At the hybrid DFT (HSE06) level, AlGaN2 (space group P4/nmm) (+1.6% (001) biaxial strain, out-of-plane dimension fixed) shows a computed minimum vertical band gap of 3.255 eV.
At the HSE03 level, silver aluminium telluride (space group P3m1) shows an electron effective mass of 0.22 m0.
According to DFT (PBEsol), Sn5SSe3Te (space group R3m) has a modulus of rigidity (Hill average) of 31.61 GPa, a polycrystalline Young's modulus (Hill) of 79.52 GPa, a C11 of 95.97 GPa, a C12 of 27.84 GPa, a C13 of 42.01 GPa and a C33 of 76.58 GPa.
According to evGW0@r2SCAN, AlIn3P2As2 (space group Cm) has a computed energy band gap of 1.41 eV.
At the DFT (r2SCAN) level, silicon diselenide (space group I-42d) (+3.6% (001) biaxial strain, out-of-plane dimension fixed) shows a strain energy of 8.766 meV atom⁻¹ and an average of the two in-plane principal stresses (tension taken as positive) of 1.408 GPa.
At the r2SCAN+SOC level, CaMn2As2 (space group P-3m1) (remark: not the ground state) shows a computed energy band gap of 0.00 eV.
According to hybrid DFT (HSE06), LiSr2AgO4 (space group P4/mmm) has a computed minimum vertical band gap of 2.219 eV.
According to DFT (PBEsol), iron diboride (space group P6/mmm) has a net spin moment of 0.22 μ_B/atom.
According to DFT (PBEsol), InAl3AsSb3 (space group P3m1) has a lowest zone-centre optic mode frequency (negative when imaginary) of 30.75 cm^-1.
At the SCAN+rVV10 level, GaIr2Mg (space group P4/mmm) ((100) biaxial strain, ε = +0.75%) shows a density of electronic states g(E) within roughly 0.2 eV on either side of the Fermi level of 0.274 states/eV per atom, an average v_F of 8.953 10⁵ m/s, a strain energy of 1.869 meV atom⁻¹ and an average of the two in-plane principal stresses (tension taken as positive) of 3.029 GPa.
According to B1WC, Ti2HfS6 (space group P-31m) ((0001) biaxial strain, ε = -0.5%) has a computed energy band gap of 1.07 eV.
According to r2SCANh+SOC, SrBaSe2O6 (space group R-3) has a computed minimum vertical band gap of 5.825 eV.
At the r2SCAN+rVV10 level, AgAuPtY (space group I-4m2) (under uniaxial strain of +1% in the [001] direction) shows an average volume per atom of 18.4 Å³ per atom.
At the DFT (PBEsol) level, Bi2GeS (space group I-42d) shows an average volume per atom of 32.8 Å³ per atom.
According to hybrid DFT (HSE06), Zn2MgSr (space group R-3m) (keeping the SrMgCu2 lattice) (remark: without LO-TO splitting) has a highest optical phonon frequency at Γ of 304 cm^-1.
At the DFT (r2SCAN) level, LuCaNaH6 (space group P-6) ((0001) biaxial strain, ε = -0.5%) shows an average volume per atom of 10.7 Å³ per atom.